Computed values

bcc Fe was studied in DFT-PBE, where its magnetic moment per atom equals 2.09 μ_B/atom. Experiment gives it a saturation moment per atom of 2.22 μB (from saturation magnetisation).
Within Stillinger-Weber (force field), trigonal Cd₆S₅Se [P3m1] (+1.6% biaxial strain parallel to (101̄0), zero out-of-plane strain) is found to have an energy relative to the unstrained structure of 5.795 meV atom⁻¹ and a mean in-plane stress σ_∥ (positive = tensile) of 2.227 GPa.
Within DFT-PBE, orthorhombic Ge₂NbSi₂Ti₃ [Pmmm] is found to have a volume of 15.8 Å³/atom.
WReS3Se [P3m1] was studied in LDA+SOC, where its density of states within about 0.2 eV of the Fermi energy equals 0.410 states/eV per atom.